compound  symmetry  theory  remark  result
hexagonal Si3N4(10-10) with a cubic LuMg(100) overlayer  -  r²SCAN+rVV10 with HSE06 band edges  this method failed a lab check: a barrier's change between two metals on one substrate  electron injection barrier 2.83 eV; hole injection barrier 2.96 eV
cubic Si(111) on top of rhombohedral RbErO2(0001), fit 2  -  r²SCAN+rVV10  -  minimum atom–atom distance between film and substrate 3.86 Å
P-3m1 Sb2Te(0001) on Fm-3m CeO2(111)  -  r²SCAN+rVV10  this method failed a lab check: work of separation  ideal work of separation (W_sep) 0.326 J/m^2
La3GaSe2  Immm, no. 71  r²SCAN+rVV10  -  volume per atom 29.2 Å³ per atom